According to LDA, C8H7SbO2 (P21) (remark: doubtful) has a harmonic mean of the directional hole effective masses of 3.842 m_e.

According to r2SCAN, triclinic Cu2B2SSe3 (P1) has a harmonic mean of the directional hole effective masses of 0.432 m_e and a configurational energy relative to the ordered C2 structure containing 50% unlike pairs of 3.622 meV/atom.

According to r²SCAN+rVV10, monoclinic GaBr2 (Cm) has a harmonic mean of the directional hole effective masses of 0.682 m_e.

According to r2SCAN, rhombohedral Ta2Sr3O8 (R-3m) (+2% uniaxial strain along [1-100], other dimensions held) (remark: doubtful) has a harmonic mean of the directional hole effective masses of 2.323 m_e.

At the WC level, tetragonal Li4Rb3KTe4 (I4mm) (-1.5% biaxial strain in the (001) plane) (remark: doubtful) shows a harmonic mean of the directional hole effective masses of 0.737 m_e.

According to PBEsol, monoclinic SnMg2Si2O8 (C2/m) has a harmonic mean of the directional hole effective masses of 2.802 m_e.

According to r2SCAN, tetragonal ZnCu2O4 (I4_1/a) (-1.2% biaxial strain in the (001) plane) (remark: doubtful) has a harmonic mean of the directional hole effective masses of 3.460 m_e.

According to r2SCAN, orthorhombic Al2In3AsSb4 (Imm2) has a harmonic mean of the directional hole effective masses of 0.103 m_e and a median optical transition energy of 3.588 eV.